Formula & Symmetry & Case & Functional & Remark & Result \\
\hline
NbMoS$_{2}$Se$_{2}$ & P$\bar{6}$m2, hexagonal & neutral antisite selenium on the molybdenum sublattice, supercell of 24 atoms & rev-vdW-DF2 & - & electronic density of states near the Fermi level (within about 0.4 eV) 0.582 states/eV per atom \\
Ca3Au8Si3 & P-1 & - & DFT-PBEsol & - & lattice parameter along the a axis 4.487 Å; unit-cell edge length b 8.243 Å; cell length c 8.452 Å \\
Ga$_{2}$Al$_{2}$AsSb$_{3}$ & P3m1, trigonal & neutral antisite gallium on the aluminum sublattice (site 2 of 2), supercell of 32 atoms & DFT-r2SCAN & - & electronic density of states near the Fermi level (within about 0.4 eV) 0.037 states/eV per atom \\
In6AsSb5 & P-1 & Si substituting for Sb (site 3 of 3), 1 in 10 & DFT-r2SCAN & - & energy of substitution 1.12 eV \\
ZrCo3B2 & R-3m & Nb substituting for Zr (site 1 of 2), 1 in 6 & r2SCAN+SOC & - & energy of substitution 0.59 eV \\
LaYNiCu & Amm2, orthorhombic & - & DFT (LDA) & doubtful: it includes the strain energy of another functional's geometry & formation enthalpy -0.21 eV/atom \\
NaLi$_{2}$CrO$_{4}$ & I$\bar{4}$2m, tetragonal & magnesium at the sodium position, site fraction 1/4 & r2SCAN+rVV10 & - & energy of substitution -1.15 eV \\
TiMo$_{11}$ & Cmmm, orthorhombic & (010) facet, 13.2 Å slab & DFT-r2SCAN & - & surface formation energy 3.00 J m-2 \\
Ti$_{2}$Pd$_{3}$Au$_{4}$ & C2/m, monoclinic & - & DFT (LDA) & - & volume 15.2 Å^3/atom \\
Hf$_{2}$SnSe$_{5}$Te & Cm, monoclinic & ultrathin sheet, thickness 1 layer & MACE-MPA-0 (machine-learned potential) & doubtful: it includes the strain energy of another functional's geometry & formation enthalpy -0.94 eV/atom \\
Ba$_{2}$AuSb & P4/mmm, tetragonal & - & revTPSS & - & formation enthalpy -0.84 eV/atom \\
Y$_{4}$Au$_{2}$InGa & C2/m, monoclinic & - & N12 & - & electronic density of states near the Fermi level (within about 0.4 eV) 0.768 states/eV per atom \\
Ca2CrNbO6 & P21/c & neutral Cr vacancy, 40-atom cell & DFT-HSE06 & not the ground state & average displacement of first-nearest-neighbor atoms away from the defect site 0.162 Å; max. displacement of host atoms 0.343 Å \\
Sr$_{2}$NiO$_{3}$Cl & P4/nmm, tetragonal & (100) facet, 5.7 Å slab & DFT-r2SCAN & - & surface formation energy 0.98 J m-2 \\
Pd$_{3}$Cd & P6$_{3}$/mmc, hexagonal & - & r2SCAN-L & - & electronic density of states near the Fermi level (within about 0.4 eV) 0.866 states/eV per atom \\
Ti2WNi & Cmmm & - & DFT-r2SCAN & doubtful: the cells may be in different spin or electronic states, so their differences needn't come from the stated change & lattice parameter along the a axis 4.406 Å; unit-cell edge length b 4.400 Å; cell length c 6.064 Å; D$_{calc}$ 9.555 g/cm³ \\